crystal & space group & system & method & remark & result \\
\hline
Y$_{4}$N$_{2}$S$_{3}$ & Pnnm, no. 58 & yttrium vacancy defect, site 4g at 0.28 0.16 0 & r2SCAN with HSE06 band edges & - & transition level (+/−) above E$_{v}$ 1.41 eV; transition level (+/−) below E$_{c}$ 0.71 eV; transition level (−/3−) above E$_{v}$ 1.74 eV; transition level (−/3−) below E$_{c}$ 0.39 eV \\
Sr2CoTaO6 & Fm-3m & Sr vacancy & DFT-HSE06 & further charges may be stable & double acceptor level (−/2−) above E$_{v}$ 0.92 eV; double acceptor level (−/2−) below E$_{c}$ 3.06 eV \\
Zr3O3N2 & Cm & O vacancy, site 2a at 0.9 0 0.55 & r2SCAN with HSE06 band edges & further charges may be stable & double donor level (2+/+) above E$_{v}$ 2.19 eV; double donor level (2+/+) below E$_{c}$ 1.69 eV; donor level (+/0) above E$_{v}$ 2.90 eV; donor level (+/0) below E$_{c}$ 0.98 eV \\
monoclinic HfO2 & P21/c & W on Hf's site next to Zr on Hf's site & DFT-HSE06 & some electrons of W_Hf–Zr_Hf(-3) may be the host's own & transition level (−/3−) above E$_{v}$ 5.30 eV; transition level (−/3−) below E$_{c}$ 0.38 eV \\
h-BN & P63/mmc & interstitial F & DFT-HSE06 & further charges may be stable & acceptor level (0/−) above E$_{v}$ 0.90 eV; acceptor level (0/−) below E$_{c}$ 4.62 eV \\
BeZnGe2As4 & I-42m & Al on Be's site & DFT-HSE06 & - & donor level (+/0) above E$_{v}$ 0.45 eV; donor level (+/0) below E$_{c}$ 0.01 eV \\
Be$_{2}$Si$_{2}$AsP$_{3}$ & C2, no. 5 & carbon replacing phosphorus, site 2b at 0 0.23 0.5 & r2SCAN with HSE06 band edges & - & acceptor level (0/−) above E$_{v}$ 0.06 eV; acceptor level (0/−) below E$_{c}$ 1.62 eV \\
zircon VLuO$_{4}$ & - & vanadium vacancy defect & DFT-HSE06 & further charges may be stable & transition level (3−/5−) above E$_{v}$ 4.20 eV; transition level (3−/5−) below E$_{c}$ 0.28 eV \\
Ga$_{7}$InO$_{12}$ & P-1, no. 2 & oxygen vacancy defect, site 2i at 0.06 0.27 0.04 & DD-RSH-CAM & further charges may be stable & transition level (2+/0) above E$_{v}$ 3.78 eV; transition level (2+/0) below E$_{c}$ 1.64 eV \\
SrCuScSe2S & Cmcm & F on S's site & DFT-HSE06 & - & donor level (+/0) above E$_{v}$ 1.59 eV; donor level (+/0) below E$_{c}$ 0.03 eV \\
MgBa$_{2}$Ge$_{2}$O$_{7}$ & P-42$_{1}$m, no. 113 & nitrogen replacing oxygen, site 2c at 0 0.5 0.84 & DD-RSH-CAM & - & donor level (+/0) above E$_{v}$ 2.26 eV; donor level (+/0) below E$_{c}$ 5.46 eV; acceptor level (0/−) above E$_{v}$ 4.12 eV; acceptor level (0/−) below E$_{c}$ 3.60 eV \\
InBr$_{3}$ & R-3, no. 148 & zinc replacing indium & DFT-HSE06 & further charges may be stable & transition level (+/−) above E$_{v}$ 0.97 eV; transition level (+/−) below E$_{c}$ 2.84 eV \\
InAuS & P2$_{1}$/c, no. 14 & indium-on-sulfur antisite defect & r2SCAN with HSE06 band edges & further charges may be stable & triple donor level (3+/2+) above E$_{v}$ 0.69 eV; triple donor level (3+/2+) below E$_{c}$ 0.69 eV; double donor level (2+/+) above E$_{v}$ 0.80 eV; double donor level (2+/+) below E$_{c}$ 0.58 eV; donor level (+/0) above E$_{v}$ 1.05 eV; donor level (+/0) below E$_{c}$ 0.34 eV \\
Ba3V2O8 & R-3m & interstitial O & DD-RSH-CAM & - & double acceptor level (−/2−) above E$_{v}$ 4.64 eV; double acceptor level (−/2−) below E$_{c}$ 2.59 eV \\
Hf$_{2}$TeS$_{6}$ & C2/m, no. 12 & hafnium interstitial & DFT-HSE06 & further charges may be stable & transition level (4+/3+) above E$_{v}$ 1.64 eV; transition level (4+/3+) below E$_{c}$ 0.11 eV; triple donor level (3+/2+) above E$_{v}$ 1.69 eV; triple donor level (3+/2+) below E$_{c}$ 0.06 eV; double donor level (2+/+) above E$_{v}$ 1.73 eV; double donor level (2+/+) below E$_{c}$ 0.03 eV \\
BaAgScSe3 & P21/m & Mn on Sc's site & r2SCAN+rVV10 with HSE06 band edges & - & acceptor level (0/−) above E$_{v}$ 0.29 eV; acceptor level (0/−) below E$_{c}$ 1.13 eV \\